Simulation summary

We ran BLYP on GaNa3H6 in Fm-3m (remark: doubtful: it includes the strain energy of another functional's geometry) and found that its heat of formation is -0.10 eV/atom.
When a neutral N vacancy (site 2 of 3) in CsNiC3N3S3 in P21/c (44-atom cell) is calculated with HISS, the calculated widest gap in the density of states around EF is 2.484 eV, the calculated HOMO-LUMO energy gap ΔEHL is 2.484 eV, the net spin magnetic moment per cell is 7 Bohr magnetons and the largest atomic spin magnetic moment is 1.734 Bohr magnetons.
We ran HSE06 hybrid DFT on the (100) surface of Ca2LaIr in Pnma (3.8 Å film) and found that its density of states N(E) averaged over approximately EF ± 0.2 eV is 0.528 states/eV per atom.
We ran DFT (PBEsol) on a neutral Zn vacancy in BaMgAu2Zn2 in C2/m (24-atom cell, from the pure elements) and found that its energy of formation is 0.86 eV.
When a 2D sheet of ZrSiTe (zirconium silicon telluride) in P4/nmm (2 ML) is calculated with rev-vdW-DF2 (remark: doubtful), the electron work function is 4.93 eV.
We ran CAM-B3LYP on HgTl2Se2 in P2_1/c and found that its calculated widest gap in the density of states around EF is 3.490 eV and its calculated HOMO-LUMO energy gap ΔEHL is 3.490 eV.
When the (11-20) SnGaZr4C2 surface in P-6m2 (film thickness 8.3 Å) is calculated with r2SCAN meta-GGA, the mean nearest-neighbor separation is 2.355 Å, the slab thickness between the outermost nuclei is 6.823 Å and the minimum interatomic distance is 2.163 Å.
We ran DFT (PBEsol) on a neutral missing S atom (site 2 of 5) in a sheet of Mo2WS5Te (periodic cell with 27 atoms) (remark: doubtful) and found that its ionization potential (IP) is 5.02 eV.
We ran HSE06 hybrid DFT on Sc2Ge2Te5 in Cm and found that its calculated bandgap energy is 1.16 eV.
We ran PBEsol+DMFT on the (001) CoZrGe surface in P4/nmm (film thickness 12.8 Å) and found that its max. long-lived d moment (PM state) is 0.310 Bohr magnetons, its largest instantaneous d-shell moment m_inst is 1.436 Bohr magnetons and its m*/m_band is 1.442.
When a 2D sheet of Mo2NbSe4Te2 in Cm (1-layer slab) is calculated with vdW-DF (remark: doubtful: it includes the strain energy of another functional's geometry), the heat of formation is -0.39 eV/atom.
We ran r2SCAN meta-GGA on Pd7Pt3 in P-1 and found that its unit cell dimension a is 3.926 Å, its lattice parameter b is 5.521 Å and its lattice parameter c is 7.317 Å.
We ran r2SCAN+D3(BJ) on a 2D sheet of Bi2ZnF12 and found that its electron affinity is 7.82 eV.
We ran DFT (PBEsol) on the (110) ULi4O5 surface in I4/m (film thickness 4.7 Å) and found that its ionization potential (IP) is 5.22 eV.
When the (001) surface of Pb4CdS5 in I4/m (5.9 Å film) is calculated with DFT (PBEsol), the ionization potential (IP) is 4.65 eV.
We ran N12 on the (100) AlGa3Ba surface in I4mm (film thickness 6.8 Å) and found that its electron work function is 3.27 eV.
When the (110) Al5Ir4Nb surface in P4/mmm (film thickness 6.3 Å) is calculated with PET-OMat-S (machine-learned potential), the surface formation energy is 1.87 J m-2.
We ran r2SCAN meta-GGA on the (100) AuMg2BaSi surface in I4mm (film thickness 6.8 Å) and found that its electron work function is 3.48 eV.
When a neutral Li vacancy in LiPdH in P4/mmm (48-atom cell) is calculated with HISS, the density of states N(E) averaged over approximately EF ± 0.4 eV is 0.102 states/eV per atom.
When Sc6AsP2Sb3 in C2/m is calculated with DFT (PBEsol), the density of states N(E) averaged over approximately EF ± 0.4 eV is 0.277 states/eV per atom.
When Ni-site Cu in NiRhP in P4/nmm (1 of 8 replaced) is calculated with AM05 (remark: doubtful: it includes the strain energy of another functional's geometry), the substitutional energy is 1.18 eV.
We ran PBEsol+D3(BJ) on the (11-20) surface of CsRbHCl in R3m (4.5 Å film) and found that its surface formation energy is 0.31 J m-2.
We ran DFT (PBEsol) on F-site Cl (6-fold site) in Ce2SeF4 in R-3m (Cl doping level: 25%) and found that its net spin magnetic moment per cell is 2 Bohr magnetons and its largest atomic spin magnetic moment is 0.920 Bohr magnetons.
When a neutral Zn-on-Cd antisite defect in Zn3CdS2Se2 in Pm (periodic cell with 32 atoms) is calculated with HSE06 hybrid DFT, the calculated widest gap in the density of states around EF is 2.389 eV and the calculated HOMO-LUMO energy gap ΔEHL is 2.389 eV.
When the (10-10) In4Cu5Ni3 surface in P-3m1 (film thickness 11.1 Å) is calculated with PET-OMat-S (machine-learned potential), the surface formation energy is 1.15 J m-2.
We ran r2SCAN meta-GGA on the (11-20) Hf2AsP surface in R3m (film thickness 7.3 Å) and found that its mean nearest-neighbor separation is 2.522 Å, its slab thickness between the outermost nuclei is 5.918 Å and its minimum interatomic distance is 2.419 Å.
We ran r2SCAN meta-GGA on P-site Sb in RhLaP in I4_1md (1 of 10 replaced) and found that its substitutional energy is 1.09 eV.
When a neutral Mg vacancy in Rb2MgCl2Br2 in I4/mmm (35-atom cell) is calculated with r2SCAN meta-GGA, the net spin magnetic moment per cell is 2 Bohr magnetons and the largest atomic spin magnetic moment is 0.296 Bohr magnetons.
We ran DFT (PBEsol) on Mn-site Lu in SnMn3 in P6_3/mmc (1 of 18 replaced) and found that its unit cell dimension a is 5.464 Å, its lattice parameter c is 4.308 Å, its avg. dopant–NN distance (12 neighbors) is 2.782 Å and its relative variation of the volume per atom is 4.427 %.
We ran SCAN+rVV10 on Ga2In2Ti2Ca in Imm2 and found that its V/N is 19.6 Å3/atom.
We ran DFT (PBEsol) on the (101) PtMg2 surface in I4/mcm (film thickness 6.3 Å) and found that its surface formation energy is 1.24 J m-2.
When the (100) surface of TaNb7 in I4/mmm (6.9 Å film) is calculated with DFT (PBEsol), the surface formation energy is 2.37 J m-2.